[DFT-HSE06] InGaZnO4 (space group P2/m), S on O's site, Ga and Zn ordered in rows, charge +3, spin 1/2, on the O site with 3 In and 1 Zn at a mean 2.12 Å, about C1 symmetry, nucleus: O with 2 Zn at 1.85 to 1.97 Å and 1 Ga at 1.86 Å, 3.37 Å from the atom with the most spin (remark: this charge is never the stable one): smallest-magnitude principal value of the ¹⁷O hyperfine tensor = -4.85 MHz, ¹⁷O principal hyperfine coupling constant (middle by magnitude) = -4.93 MHz, ¹⁷O principal hyperfine coupling constant (largest in magnitude) = -23.2 MHz, core contribution to the ¹⁷O Fermi contact term = 5.06 MHz
[DFT-HSE06] 4H-SiC (space group P63mc), Al on Si's site next to interstitial O, 4H polytype, charge 0, spin 1/2, on the quasi-cubic site of Si, about Cs symmetry, nucleus: O with 1 C at 1.37 Å, 1 Si at 1.67 Å and 1 Al at 1.86 Å, part of the defect, 1.37 Å from the atom with the most spin: smallest-magnitude principal value of the ¹⁷O hyperfine tensor = -2.22 MHz, ¹⁷O principal hyperfine coupling constant (middle by magnitude) = -3.74 MHz, ¹⁷O principal hyperfine coupling constant (largest in magnitude) = -47.2 MHz, core contribution to the ¹⁷O Fermi contact term = 10.1 MHz
[DFT-HSE06] theta-Al2O3 (space group C2/m, #12), V(O) center, charge +1, spin 1/2, on the O site with 3 Al at a mean 1.83 Å, about Cs symmetry, nucleus: O with 4 Al at 1.77 to 1.99 Å, 1.77 Å from the atom with the most spin (remark: this charge is never the stable one): smallest-magnitude principal value of the ¹⁷O hyperfine tensor = -11.7 MHz, ¹⁷O principal hyperfine coupling constant (middle by magnitude) = -11.9 MHz, ¹⁷O principal hyperfine coupling constant (largest in magnitude) = -20.9 MHz, core contribution to the ¹⁷O Fermi contact term = 2.01 MHz
[DFT-HSE06] α-quartz SiO2 (space group P3_221, #154), B(Si)-V(O) associate, charge 0, spin 1/2, about C1 symmetry, nucleus: O with 2 Si at 1.61 to 1.63 Å, 1.63 Å from the atom with the most spin: smallest-magnitude principal value of the ¹⁷O hyperfine tensor = -37.7 MHz, ¹⁷O principal hyperfine coupling constant (middle by magnitude) = -38.8 MHz, ¹⁷O principal hyperfine coupling constant (largest in magnitude) = -76.2 MHz, core contribution to the ¹⁷O Fermi contact term = 9.28 MHz
[DFT-HSE06] monoclinic HfO2 (space group P21/c), interstitial O, charge -1, spin 1/2, about C1 symmetry, nucleus: O with 1 O at 2.03 Å and 3 Hf at 2.08 to 2.20 Å, 2.03 Å from the atom with the most spin (remark: this charge is never the stable one): smallest-magnitude principal value of the ¹⁷O hyperfine tensor = 10.4 MHz, ¹⁷O principal hyperfine coupling constant (middle by magnitude) = 11.1 MHz, ¹⁷O principal hyperfine coupling constant (largest in magnitude) = -181 MHz, core contribution to the ¹⁷O Fermi contact term = 55.3 MHz
[DFT-HSE06] rutile TiO2 (space group P42/mnm), W on Ti's site, charge +1, spin 1/2, about D2h symmetry, nucleus: O with 2 Ti at 1.96 to 2.00 Å and 1 W at 1.98 Å, 1.98 Å from the atom with the most spin, mean of 4 alike: smallest-magnitude principal value of the ¹⁷O hyperfine tensor = 9.30 MHz, ¹⁷O principal hyperfine coupling constant (middle by magnitude) = -9.66 MHz, ¹⁷O principal hyperfine coupling constant (largest in magnitude) = 9.99 MHz, core contribution to the ¹⁷O Fermi contact term = 2.39 MHz
[DFT-HSE06] monoclinic Ga2O3, Cu(Ga) center, charge 0, spin 1, on the Ga site with 6 O at a mean 2.00 Å, about Cs symmetry, nucleus: O with 3 Ga at 1.87 to 2.08 Å and 1 Cu at 1.98 Å, 1.98 Å from the atom with the most spin: smallest-magnitude principal value of the ¹⁷O hyperfine tensor = -13.2 MHz, ¹⁷O principal hyperfine coupling constant (middle by magnitude) = -13.2 MHz, ¹⁷O principal hyperfine coupling constant (largest in magnitude) = -52.5 MHz, core contribution to the ¹⁷O Fermi contact term = 10.5 MHz
[DFT-HSE06] hexagonal La2O3, C(La) center, charge +3, spin 1, about C1 symmetry, nucleus: O with 5 La at 2.58 to 2.81 Å and 3 O at 2.73 to 2.92 Å, 4.26 Å from the atom with the most spin (remark: a lower, rearranged state exists; not fully relaxed): smallest-magnitude principal value of the ¹⁷O hyperfine tensor = 41.9 MHz, ¹⁷O principal hyperfine coupling constant (middle by magnitude) = 42.1 MHz, ¹⁷O principal hyperfine coupling constant (largest in magnitude) = -149 MHz, core contribution to the ¹⁷O Fermi contact term = 55.0 MHz